DFT results

Task: estimate the MACE-MPA-0 (machine-learned potential) result for neutral V_Ba (site 1 of 3) in Ti₄LaBa₃O₁₂ (P4/mmm) (supercell size: 40 atoms, reference: pure elements).
Answer: formation energy 3.7 eV

Task: estimate the HSE06 hybrid DFT result for a neutral B vacancy in CsBC4N4 (C2/c) (40-atom cell, from the pure elements).
Answer: formation energy 4.5 eV

Q: What does HSE06 hybrid DFT give for neutral V_Sc (8-fold site) in Zn₅Sc₆Si (Cmmm) (supercell size: 36 atoms, reference: pure elements) (remark: doubtful: it includes the strain energy of another functional's geometry)?
A: The formation energy is 2.1 eV.

Task: estimate the HSE06 hybrid DFT result for neutral V_Te in Zr₇Te (Fm3̄m) (32-site supercell, μ_Zr at the Zr-rich limit) (remark: doubtful: it includes the strain energy of another functional's geometry).
Answer: formation energy 3.7 eV

Q: What does HSE06 hybrid DFT give for neutral Alᵢ in Al₃NiSr₃Ge₂ (P31m) (supercell size: 27 atoms, reference: pure elements) (remark: doubtful: it includes the strain energy of another functional's geometry)?
A: The formation energy is 0.0 eV.

Task: estimate the PET-OMat-S (machine-learned potential) result for neutral Ag_Au in AgAuYCa (F4̄3m) (supercell size: 32 atoms, reference: pure elements).
Answer: formation energy 1.0 eV

Task: estimate the DFT-LDA result for neutral S_C in V₂CS₂ (P3̄m1) (supercell size: 35 atoms, reference: pure elements) (remark: doubtful: it includes the strain energy of another functional's geometry).
Answer: formation energy 0.0 eV

Q: What does DFT (PBEsol) give for a neutral Se vacancy (site 1 of 2) in Cu2ZnSiSe3Te (Cm) (32-atom cell, from the pure elements)?
A: The formation energy is 2.7 eV.

Task: estimate the r²SCAN+rVV10 result for neutral V_Ni in NiBa₄ (Fdd2) (30-site supercell, μ_Ni at the Ni-rich limit) (remark: doubtful: it includes the strain energy of another functional's geometry).
Answer: formation energy -0.2 eV

Q: What does DFT (PBEsol) give for a neutral Ta-on-Mg antisite in MgTaIr2 (P4/mmm) (32-atom cell, from the pure elements)?
A: The formation energy is -0.4 eV.

Task: estimate the HSE06 hybrid DFT result for neutral V_Al (site 2 of 2) in Al₂CuPt₂Ru (P4̄m2) (supercell size: 24 atoms, reference: pure elements) (remark: doubtful: it includes the strain energy of another functional's geometry).
Answer: formation energy 3.7 eV

Task: estimate the DFT (PBEsol) result for neutral V_Si in Co₂Sc₂Si (C2/m) (supercell size: 35 atoms, reference: pure elements).
Answer: formation energy 3.7 eV

Q: What does PET-OMat-S+D3(BJ) (machine-learned potential) give for neutral Se_S in ordered Hf₀.₇₅Ti₀.₂₅S₀.₅Se₁.₅ (C2/m) (supercell size: 36 atoms, reference: pure elements)?
A: The formation energy is 0.5 eV.

Q: What does SG4 give for a neutral In vacancy in FrTl2In (P21/m) (32-atom cell, from the pure elements) (remark: doubtful: it includes the strain energy of another functional's geometry)?
A: The formation energy is 0.5 eV.

Q: What does PET-OMat-S (machine-learned potential) give for neutral Ca_Sr in ordered Sr₀.₅Ca₀.₅Pd₂In (P6̄m2) (supercell size: 32 atoms, reference: pure elements)?
A: The formation energy is 0.0 eV.

Q: What does rVV10 give for neutral V_Se (site 1 of 5) in ordered GaTe₀.₁₂₅Se₀.₆₂₅S₀.₂₅ (P3m1) (supercell size: 48 atoms, reference: pure elements)?
A: The formation energy is 2.6 eV.

Q: What does HSE06 hybrid DFT give for a neutral Ag vacancy in Rh2AgGa2 (P4/mbm) (30-atom cell, from the pure elements) (remark: doubtful: it includes the strain energy of another functional's geometry)?
A: The formation energy is 0.4 eV.

Q: What does PET-MAD-S 1.6 (machine-learned potential) give for neutral Pt_Si in GaPtSi (P4/nmm) (supercell size: 24 atoms, reference: pure elements)?
A: The formation energy is 0.7 eV.

Task: estimate the HSE06 hybrid DFT result for neutral v_V in WVTi₃C₅ (R3m) (supercell size: 40 atoms, reference: pure elements) (remark: doubtful: it includes the strain energy of another functional's geometry).
Answer: formation energy 5.0 eV

Task: estimate the HSE06 hybrid DFT result for neutral In_Bi in In₂SbBi (I4̄2d) (supercell size: 32 atoms, reference: pure elements) (remark: doubtful: it includes the strain energy of another functional's geometry).
Answer: formation energy 1.3 eV

Q: What does r²SCAN+rVV10 give for a neutral Se-on-V antisite in MoVSe4 (Pmma) (24-atom cell, from the pure elements) (remark: doubtful: it includes the strain energy of another functional's geometry)?
A: The formation energy is 4.4 eV.

Q: What does r2SCAN meta-GGA give for neutral V_Si (site 5 of 6) in GeSi₅ (C2) (48-site supercell, μ_Ge at the Ge-rich limit)?
A: The formation energy is 3.8 eV.

Task: estimate the r2SCAN meta-GGA result for neutral Liᵢ in TaKO₃ (R3̄) (supercell size: 40 atoms, reference: pure elements).
Answer: formation energy 0.7 eV

Q: What does HSE06 hybrid DFT give for neutral V_Mo (site 3 of 4) in Cr₃Mo₅N₈ (Pmm2) (supercell size: 32 atoms, reference: pure elements) (remark: doubtful: it includes the strain energy of another functional's geometry)?
A: The formation energy is 1.7 eV.

Q: What does DFT (PBEsol) give for a neutral Si-on-Al antisite in YAlSi (P31m) (54-atom cell, from the pure elements)?
A: The formation energy is 0.4 eV.

Q: What does WC give for neutral V_Te (site 3 of 5) in La₄SbTe₇ (P4̄m2) (supercell size: 24 atoms, reference: pure elements) (remark: doubtful: it includes the strain energy of another functional's geometry)?
A: The formation energy is 0.7 eV.

Task: estimate the HSE06 hybrid DFT result for neutral V_Ni in CuNiNb₆ (I4/mmm) (supercell size: 32 atoms, reference: pure elements) (remark: doubtful: it includes the strain energy of another functional's geometry).
Answer: formation energy 2.2 eV

Task: estimate the r²SCAN+D3(BJ) result for neutral S_In (site 8 of 8) in ordered InTe₀.₃₇₅Se₀.₃₇₅S₀.₂₅ (Pm) (supercell size: 32 atoms, reference: pure elements).
Answer: formation energy 1.9 eV

Task: estimate the OFR2 result for neutral V_O (site 1 of 3) in Hf₂PbCaO₆ (Imm2) (supercell size: 40 atoms, reference: pure elements) (remark: doubtful: it includes the strain energy of another functional's geometry).
Answer: formation energy 6.1 eV

Task: estimate the HSE06 hybrid DFT result for neutral Cᵢ in NbZrGe₂Sb₂ (P4mm) (supercell size: 24 atoms, reference: pure elements) (remark: doubtful: it includes the strain energy of another functional's geometry).
Answer: formation energy 2.4 eV

Task: estimate the r2SCAN meta-GGA result for a neutral V vacancy (site 2 of 5) in V11Fe (C2/m) (24-atom cell, Fe-rich).
Answer: formation energy 2.9 eV

Q: What does HSE06 hybrid DFT give for a neutral Co vacancy in Sr2CoWO6 (P21/c) (40-atom cell, from the pure elements) (remark: doubtful: it includes the strain energy of another functional's geometry)?
A: The formation energy is 5.2 eV.